Zn4O3S [I-42m, No. 121] (under uniaxial strain of -0.8% in the [110] direction) was studied in hybrid DFT (HSE06), where its cell volume per atom equals 14 Å³ per atom.
Ag3GeS4 [Pmn2_1, No. 31] (under uniaxial strain of +1% in the [001] direction) was studied in DFT (PBEsol), where its cell volume per atom equals 22 Å³ per atom.
Within SevenNet-l3i5 (machine-learned potential), ZnRh2Se4 [C2/m, No. 12] is found to have a ΔH_f of -0.4 eV per atom.
Within DFT (r2SCAN), Hg2PbS3 [P-3m1] is found to have a D(E) averaged from about 0.2 eV below to about 0.2 eV above E_F of 0.120 states/eV per atom.